| Compound | Space group | Case | Theory | Remark | Result |
|---|---|---|---|---|---|
| K$_3$SeO$_4$F | I4/mcm | - | HSE06 | - | calculated widest gap near the Fermi level 6.200 eV; calculated gap between filled and empty levels 6.200 eV |
| CsAuTe | Pmma | neutral Cs-on-Au antisite, periodic cell with 24 atoms | DD-RSH-CAM+SOC | - | calculated widest gap near the Fermi level 2.635 eV; calculated gap between filled and empty levels 2.635 eV |
| BaSrCu$_2$S$_2$F$_2$ | P4mm | neutral Cu vacancy, periodic cell with 32 atoms | WC | - | calculated widest gap near the Fermi level 1.907 eV; calculated gap between filled and empty levels 0.000 eV |
| LiInI4O12 | - | Ge substituting for I (site 2 of 2) in a sheet, 1 in 8 | HISS | doubtful | calculated widest gap near the Fermi level 2.492 eV |
| Mg3BN3 | P4/mmm | Co substituting for B, 1 in 8 | HSE06 | doubtful: a hybrid seldom loses a moment, so this one has probably kept a false state from its start | calculated widest gap near the Fermi level 1.989 eV; calculated gap between filled and empty levels 0.000 eV; net spin moment of the cell 0.000 μB; largest spin moment on one atom 1.803 μB |
| BaSn$_2$O$_3$ | Pca2$_1$ | N-on-O substitution (site 2 of 3), 1 of 12 replaced | r²SCAN0 | doubtful: a hybrid seldom loses a moment, so this one has probably kept a false state from its start | calculated widest gap near the Fermi level 1.717 eV; calculated gap between filled and empty levels 0.000 eV; net spin moment of the cell 0.000 μB; largest spin moment on one atom 0.000 μB |
| wollastonite-type calcium metagermanate | - | S-on-O substitution (site 8 of 9), 1 of 18 replaced | SCAN | - | calculated widest gap near the Fermi level 3.936 eV; calculated gap between filled and empty levels 3.936 eV |
| In$_3$GaP$_3$As | P3m1 | neutral As vacancy, periodic cell with 32 atoms | HSEsol | - | calculated widest gap near the Fermi level 0.330 eV; calculated gap between filled and empty levels 0.000 eV |